First-principles data

Ti2Al7C in R-3m / r2SCAN / density: 3.19 g/cm³ / energy above competing phases: 134 meV/atom / cohesive energy: 4.48 eV/atom / states at Fermi level: 0.46 per eV per atom
C14 CrBe2 / r2SCAN / density: 4.09 g/cm³ / energy above competing phases: 12 meV/atom / cohesive energy: 3.96 eV/atom; vs lab value: density = 4.34 g/cm³ (X-ray density)